Computed values

formula; space group; functional; remark; formation energy [eV per atom]
PbHg2BeTe4; R3m, no. 160; LAK; doubtful: it includes the strain energy of another functional's geometry; -0.1
Ti2Sn2S7Se; P3m1, no. 156; DFT (LDA); doubtful: it includes the strain energy of another functional's geometry; -0.9